First-principles data

Calculations on a neutral scandium vacancy (VSc) in Co₁₅Sc₁₇ (Fm-3m, #225) (Sc-rich limit) with DFT (r2SCAN) yield a formation energy E_f of -0.32 eV.
With DFT (r2SCAN), we obtain for a neutral oxygen vacancy (VO) in CuY₂ErO₆ (P1, #1) (O-rich limit) a formation energy E_f of 2.16 eV.
With DFT (r2SCAN), we obtain for a neutral rhodium vacancy (VRh) in Rh₅₃Gd₂₅ (R3, #146) (Rh-rich limit) a formation energy E_f of 0.16 eV.
Calculations on a neutral Cu vacancy in Tl2CuVSe4 (Fddd) (Cu-rich) with r²SCAN+rVV10 yield a formation energy E_f of 1.37 eV.
Calculations on a neutral oxygen vacancy (VO) in Co₃BiC₉O₉ (P6₃mc, #186) (O-rich limit) with r²SCAN+rVV10 yield a formation energy E_f of 4.57 eV.
Calculations on a neutral copper vacancy (Vac_Cu) in VCuNa₂Se₄ (C2, #5) (Cu-rich limit) with r²SCAN+rVV10 yield a formation energy E_f of 1.36 eV.
Calculations on a neutral Ir vacancy in Ir4Ga3Al (Im-3m) (Ir-rich) with DFT (r2SCAN) yield a formation energy E_f of -0.21 eV.
Calculations on a neutral oxygen vacancy (VO) in LaSiAsO₆ (P312, #149) (O-rich limit) with DFT (r2SCAN) yield a formation energy E_f of 4.16 eV.
Calculations on a neutral sodium vacancy (VNa) in Mg₃Ag₂Li₃Na₄Te₈ (P1, #1) (Na-rich limit) with DFT (r2SCAN) yield a formation energy E_f of 2.80 eV.
With DFT (r2SCAN), we obtain for a neutral bismuth vacancy (VBi) in BiSrO₃ (P2₁/c, #14) (Bi-rich limit) a formation energy E_f of 3.98 eV.
Calculations on a neutral bromine vacancy (VBr) in Sc₇LuLa₈SbAsSe₁₂S₈Br₂ (P1, #1) (Br-rich limit) with DFT (r2SCAN) yield a formation energy E_f of 3.72 eV.
With r²SCAN+rVV10, we obtain for a neutral I vacancy in Ba3BiI3 (I4132) (I-rich) a formation energy E_f of 3.75 eV.
With DFT (r2SCAN), we obtain for a neutral Ge vacancy in MgAl2GeAs4 (I-42m) (Ge-rich) a formation energy E_f of 3.09 eV.
Calculations on a neutral O vacancy in Ta7V3O20 (Cmmm) (O-rich) with DFT (r2SCAN) yield a formation energy E_f of 5.76 eV.
Calculations on a neutral Er vacancy in Er2RhSi3 (Fmmm) (Er-rich) with r²SCAN+rVV10 yield a formation energy E_f of 4.97 eV.
With DFT (r2SCAN), we obtain for a neutral Co vacancy in CoPt2Al6 (Immm) (Co-rich) a formation energy E_f of 1.41 eV.